DFT results

| Crystal | System | Method | Remark | Result |
|---|---|---|---|---|
| amorphous WO3 with 4.1 OH per nm² (a model of tungsten's native oxide), carrying the product of O-H* + MoCl5 → O-MoCl4* + HCl | reaction MoCl4* + H2 → MoHCl3* + HCl, 1.46 nm² cell | r2SCAN+rVV10 | one patch of a glass that a learned potential made; the precursor's own reaction is doubtful | length of the new Mo-H bond in the product 1.66 Å |
| β-Si3N4(0001) covered with Cl (6.0 nm⁻²) and NH (6.0 nm⁻²) | reaction N-H* + RuO4 → N-RuO3(OH)*, in-plane cell area 1.50 nm² | r2SCAN+rVV10 | - | Bader atomic charge of the N atom taking part in the reaction, at the transition state -2.21 e; Bader atomic charge of the H atom taking part in the reaction, at the transition state 0.62 e; Bader atomic charge of the Ru atom taking part in the reaction, at the transition state 2.34 e; Bader atomic charge of the O atom taking part in the reaction, at the transition state -0.98 e |
| bare W(110) | reaction Hf(NMe2)4 → Hf(NMe2)3* + NMe2* (Hf(NMe2)4 = tetrakis(dimethylamido)hafnium) at a full inhibitor layer of imidazole (bound by imidazole → C3H3N2* + ½ H2; 6.1 per nm²), less one molecule per cell,, 1.48 nm² cell | r2SCAN+rVV10 | the inhibitors move aside, over an unknown barrier | reacting Hf-N distance at the transition state 2.82 Å; reacting N-W distance at the transition state 2.15 Å |
| a-MoO3 with 4.1 OH/nm² (Mo native oxide model) | reaction O-H* + Hf(NMe2)4 → O-Hf(NMe2)3* + HNMe2 (Hf(NMe2)4 = tetrakis(dimethylamido)hafnium) at a full inhibitor layer of bis(dimethylamino)dimethylsilane (bound by SiMe2(NMe2)2 + H* → SiC4H12N* + C2H7N; 2.0 per nm²), less one molecule per cell,, in-plane cell area 1.46 nm², pressure of the gas 10 Pa | transition-state theory on optB88-vdW//r2SCAN+rVV10 | not checked against measurements; from a constrained structure, not a true saddle; its electronic state is in doubt; one patch of a glass that a learned potential made; with estimated vibrations | common logarithm of the net per-site reaction rate in s⁻¹ at 150 °C, competition from other reactions ignored 4.1; common logarithm of the net per-site reaction rate in s⁻¹ at 250 °C, competition from other reactions ignored 4.1; common logarithm of the net per-site reaction rate in s⁻¹ at 350 °C, competition from other reactions ignored 4.0 |